Calculated properties

compound, symmetry, system, theory, result
ordered Si2.5Ge0.5N4, Pm, +3% biaxial (001) strain at constant perpendicular cell length, PET-OMat-S (machine-learned potential), strain energy 30.29 meV atom⁻¹; ⟨σ_∥⟩ (tension positive) 13.90 GPa
ScGa2AlO6, R3, -2.25% biaxial strain in the (0001) plane, PBEsol, strain energy 15.16 meV atom⁻¹; ⟨σ_∥⟩ (tension positive) -10.89 GPa
TaNbC2, P-6, "-3% biaxial strain in the (10-10) plane, other dimensions held", PET-OMAD-S (machine-learned potential), strain energy 45.26 meV atom⁻¹; ⟨σ_∥⟩ (tension positive) -21.26 GPa
ordered Mg0.5Cd0.25Zn0.25O, Pm, sheared by +1.12% between the [001] and [010] axes, PBEsol, strain energy 0.153 meV atom⁻¹; shear stress component 0.337 GPa
Sn4GeS3Te2, R3m, +1% biaxial strain in the (0001) plane, PBE, out-of-plane strain ε_⊥ for the (0001) orientation -1.276 %
ordered Sn0.5Ge0.5, Fmmm, sheared by +0.75% between the [010] and [100] axes, PET-OMAD-S (machine-learned potential), softest optical mode frequency at q = 0 (negative if unstable) 42.91 cm⁻¹
ordered Sn0.25Ge0.25Si0.5O2, P1, biaxially strained by -2.4% in the (001) plane, PW91, directional harmonic mean hole mass ⟨1/m_h*⟩⁻¹ 3.111 m₀
GeN2Zn, R-3m, -, LDA, conduction-band effective mass 0.46 m₀